First-principles data

Formula; Space group; System; Functional; Remark; Result
yttrium sesquioxide; -; thin film exposing the (001) face, ~13 Å thick, outermost Y replaced by Gd; HSE06 hybrid DFT; -; calculated energy band gap 3.16 eV
La2PtGa; P2_1/m; -; r2SCAN meta-GGA; -; ΔE_f -0.93 eV atom⁻¹
Fr2PtH2; I4/mmm; (100) surface, 8.8 Å film; r2SCAN+SOC; -; conduction band minimum below the vacuum level 1.27 eV
CsCdCl2Br; P4/mmm; neutral V_Cs defect, 40-atom host supercell; HSE06 hybrid DFT; doubtful: the k-mesh, or the interpolation on it, may be too coarse; calculated largest spacing between adjacent energy levels near the Fermi level 2.398 eV
YCuSnS3; Ama2; -; r2SCAN meta-GGA; -; "lattice parameter a 10.29 Å; b lattice parameter 12.86 Å; lattice parameter c 4.001 Å"
IrCoNi2Al4; R-3m; neutral Co_Ni defect, 32-atom host supercell; r2SCAN meta-GGA; -; maximum atomic displacement in the host lattice 0.026 Å
LiWF6; Fm-3m; Br_F defect, 1/24 substitution; DFT (PBEsol); -; mean density of states in a window of roughly ±0.4 eV centred on E_F 0.976 states/eV per atom
Nb5W3; Cmmm; -; DFT (PBEsol); -; calculated energy band gap 0.00 eV
MgIn8; -; (001) film, about 10 Å thick, with Ga for the outermost In; r2SCAN meta-GGA; doubtful; WF 4.08 eV
Zr3TaSe7Te; Cm; atomically thin sheet, 2 monolayers; r2SCAN+rVV10; -; cleavage energy E_cl 0.33 J m-2
CaIr2SiGe(100) surface; P4/nmm; 4.1-Å-thick slab; MACE-MPA-0 (machine-learned potential); -; E_surf 1.25 J m-2
Fe2PtAl3; P4/mmm; neutral V_Al defect (14-fold site), 24-atom supercell, elemental reference states; DFT-LDA; doubtful: it includes the strain energy of another functional's geometry; E_f 4.26 eV